Computed values

At the r²SCAN level, a (001)-oriented surface of monoclinic Al3 Ga1 Ge2 W3 (No. 5) (d_slab = 6.7 Å) shows a density of states within about 0.2 eV of the Fermi level of 0.559 states/eV per atom.
According to LDA, trigonal potassium hexachloroniobate(IV) (No. 164) has a density of states within about 0.2 eV of the Fermi level of 1.029 states/eV per atom.
At the r²SCAN level, a (010)-oriented surface of monoclinic La1 Pd2 Sn2 (No. 12) (d_slab = 3.4 Å) shows a density of states within about 0.2 eV of the Fermi level of 0.997 states/eV per atom.
According to PBEsol, tetragonal In1 Pd2 Tm2 (No. 127) has a density of states within about 0.2 eV of the Fermi level of 3.788 states/eV per atom, a spin polarisation near the Fermi level of -86.49 % and a largest spin moment on one atom of 1.375 μB.
According to HISS, tetragonal Ga4 In1 Ir5 (No. 123) has a density of states within about 0.2 eV of the Fermi level of 0.218 states/eV per atom.
According to SG4, tetragonal Fe4 Hf5 Pd1 (No. 123) (remark: doubtful) has a density of states within about 0.2 eV of the Fermi level of 0.478 states/eV per atom.
At the LDA level, a (10-10)-oriented surface of hexagonal Ga3 Ge2 Ni1 Sc3 (No. 189) (d_slab = 11.4 Å) shows a density of states within about 0.2 eV of the Fermi level of 0.351 states/eV per atom.
At the PBEsol level, a (100)-oriented surface of tetragonal La2 S2 Sc1 Te2 (No. 139) (d_slab = 7.2 Å) shows a density of states within about 0.2 eV of the Fermi level of 0.571 states/eV per atom.
According to HSE06, a (001)-oriented surface of monoclinic Cu4 Pt3 (No. 12) (d_slab = 12.2 Å) has a density of states within about 0.2 eV of the Fermi level of 0.302 states/eV per atom.
According to r²SCAN, a (010)-oriented surface of monoclinic C2 Ge1 Si3 (No. 8) (d_slab = 4.7 Å) has a density of states within about 0.2 eV of the Fermi level of 0.317 states/eV per atom.
At the PBEsol level, a (110)-oriented surface of L21 NbCo2Al (d_slab = 4.2 Å) shows a density of states within about 0.2 eV of the Fermi level of 1.191 states/eV per atom and a largest spin moment on one atom of 0.000 μB.
According to PBEsol, a (001) film of Pd2 Ti1 (roughly 9 angstroms thick) has a density of states within about 0.2 eV of the Fermi level of 1.007 states/eV per atom.